1. LiF (bulk) (Fm-3m), etch reaction LiF(s) + N2H4(g) → LiF(N2H4)(g): RPBE//r2SCAN+rVV10 (remark: only r2SCAN+rVV10 has a lab check's verdict) overall reaction energy per atom removed 1.47 eV
2. LaCl₃ (bulk) (P63/m), etch reaction LaCl3(s) + 3 iPrOH(g) → La(OiPr)3(g) + 3 HCl(g): rev-vdW-DF2//r2SCAN+rVV10 (remark: only r2SCAN+rVV10 has a lab check's verdict) overall reaction energy per atom removed 4.67 eV
3. SnF₄ surface with (001) orientation, reaction Sn* + 4 F* + 4 Htfac(g) → Sn vacancy + Sn(tfac)4(g) + 4 HF(g) (tfac = trifluoroacetylacetonate) at a top Sn atom (originally bonded to 6 F), 1.65 nm² cell: ωB97M-V//r2SCAN+rVV10 (remark: r2SCAN+rVV10 missed its lab check on which materials etch) overall reaction energy per atom removed 4.00 eV
4. ScF₃(100) surface at a six-coordinate site, reaction Sc* + 3 F* + SiBr4(g) → Sc vacancy + ScF2Br(g) + SiFBr3(g) at a top Sc atom (originally bonded to 6 F), 1.62 nm² cell: RPBE//r2SCAN+rVV10 (remark: r2SCAN+rVV10 missed its lab check on which materials etch; includes a rearrangement of the surface; the vacancy's form may be peculiar to r2SCAN+rVV10) overall reaction energy per atom removed 3.85 eV